Calculated properties

Q: What does HSE06 hybrid DFT give for a neutral Ru-on-Na antisite in Na₂RuF₆ [P3̄1m, trigonal] (periodic cell with 27 atoms)?
A: The D(E) averaged from about 0.4 eV below to about 0.4 eV above E<sub>F</sub> is 0.154 states/eV per atom, the degree of spin polarisation around E<sub>F</sub> is -100 %, the total spin magnetic moment of the cell is 5 μ_B and the largest atomic spin magnetic moment is 1.026 μ_B.

Q: What does SOGGA give for Mo substituting for Nb (3-fold site) in Nb4AlC3 [P63/mmc] (12.5% Mo)?
A: The D(E) averaged from about 0.4 eV below to about 0.4 eV above E<sub>F</sub> is 0.362 states/eV per atom.

Task: estimate the r2SCAN+D3(BJ)-ATM result for Sn substituting for Ge in Ta2Ge [I4/mcm] (12.5% Sn).
Answer: D(E) averaged from about 0.4 eV below to about 0.4 eV above E<sub>F</sub> 0.567 states/eV per atom

Q: What does BEEF-vdW give for a V<sub>Zr</sub><sup>×</sup> center (site 2 of 2) in tetragonal Zr<sub>3</sub>In [I4/mmm, no. 139] (36-atom cell)?
A: The D(E) averaged from about 0.4 eV below to about 0.4 eV above E<sub>F</sub> is 1.031 states/eV per atom.

Q: What does SCAN+rVV10 give for Mg substituting for Al in B20 PtAl [P213] (6.25% Mg)?
A: The D(E) averaged from about 0.4 eV below to about 0.4 eV above E<sub>F</sub> is 0.275 states/eV per atom.

Task: estimate the r2SCAN meta-GGA result for a V<sub>Pd</sub><sup>×</sup> center (site 1 of 3) in tetragonal Ca<sub>2</sub>Pd<sub>3</sub>AuSi<sub>4</sub> [P-4m2, no. 115] (40-atom cell).
Answer: D(E) averaged from about 0.4 eV below to about 0.4 eV above E<sub>F</sub> 0.439 states/eV per atom

Task: estimate the DFT (PBEsol) result for a Ca<sub>Sr</sub> center in tetragonal Sr<sub>2</sub>Pd<sub>4</sub>In<sub>3</sub>Ga [P-4m2, no. 115] (1 in 8).
Answer: D(E) averaged from about 0.4 eV below to about 0.4 eV above E<sub>F</sub> 0.490 states/eV per atom

Q: What does HSE06 hybrid DFT give for Pd3PtCu2Al2 [Fmm2]?
A: The D(E) averaged from about 0.4 eV below to about 0.4 eV above E<sub>F</sub> is 0.216 states/eV per atom, the highest phonon frequency at q = 0 for the cell used in the calculation is 330.6 cm^-1 and the E<sub>mix</sub> (ref. Pt<sub>2</sub>CuAl and Pd<sub>2</sub>CuAl, both Pmmm) is -4.663 meV per atom.

Task: estimate the MS1 result for a V<sub>Si</sub><sup>×</sup> center (next to 3 Si and 1 Sn) in rhombohedral Sn<sub>4</sub>GeSi<sub>3</sub> [R3m, no. 160] (32-atom cell) (remark: doubtful: the average over energy may be far from the value at the Fermi level itself, and can even change the other way).
Answer: D(E) averaged from about 0.4 eV below to about 0.4 eV above E<sub>F</sub> 0.239 states/eV per atom

Task: estimate the DFT (PBEsol) result for orthorhombic Ca<sub>5</sub>Ag<sub>3</sub> [Fmmm, no. 69].
Answer: D(E) averaged from about 0.4 eV below to about 0.4 eV above E<sub>F</sub> 0.683 states/eV per atom

Q: What does rMS-RPBEl give for an Ir<sub>Co</sub> center (site 4 of 4) in hexagonal Fe<sub>2</sub>Co<sub>3</sub> [P-6m2, no. 187] (16.7% Ir)?
A: The D(E) averaged from about 0.4 eV below to about 0.4 eV above E<sub>F</sub> is 1.059 states/eV per atom, the degree of spin polarisation around E<sub>F</sub> is -54.72 %, the total spin magnetic moment of the cell is 19.39 μ_B and the largest atomic spin magnetic moment is 2.696 μ_B.

Q: What does HSE06 hybrid DFT give for cubic Pd<sub>3</sub>S<sub>4</sub> [Fd-3m, no. 227]?
A: The D(E) averaged from about 0.4 eV below to about 0.4 eV above E<sub>F</sub> is 0.245 states/eV per atom.